compound; symmetry; system; theory; remark; result
Mn; P63/mmc; Ni substituting for Mn (site 1 of 2), 16.7% Ni; r2SCAN; doubtful: the average over energy may be far from the value at the Fermi level itself, and can even change the other way; electronic density of states near the Fermi level (within about 0.4 eV) 1.302 states/eV per atom
Sc2C (discandium carbide); P-3m1, No. 164; point defect W_Sc, 1 out of 18; PBEsol; -; electronic density of states near the Fermi level (within about 0.4 eV) 0.857 states/eV per atom
Sr2MgZn; P4/mmm; -; HSE06; -; "electronic density of states near the Fermi level (within about 0.4 eV) 0.704 states/eV per atom; Voigt–Reuss–Hill shear modulus 13.87 GPa; E_Hill 34.23 GPa; stiffness matrix element C11 35.97 GPa; stiffness matrix element C12 12.93 GPa; stiffness matrix element C13 16.84 GPa"
TiRu3Al2; P4/mmm; neutral Ti-on-Al antisite, 24-atom cell; HSE06; -; electronic density of states near the Fermi level (within about 0.4 eV) 0.378 states/eV per atom